{"formula": "C on N's site beside a vacancy of N in free-standing monolayer h-BN", "xc": "rev-vdW-DF2", "most stable charge with Fermi level in mid gap [e]": 0.00}